Computed values

formula, method, log10 of the rate constant of the forward reaction in s⁻¹ at 200 °C, log10 of the rate constant of the forward reaction in s⁻¹ at 300 °C, log10 of the rate constant of the forward reaction in s⁻¹ at 400 °C, "log10 of the site-normalized backward rate constant in s⁻¹ at unit coverages, 300 °C"
bond cleavage in adsorbed CH2CHC yielding CHCHC* + H* on the Mo/Si termination of tetragonal MoSi2(110), harmonic transition-state theory on RPBE//rev-vdW-DF2, 1.6, 3.6, 5.0, 4.6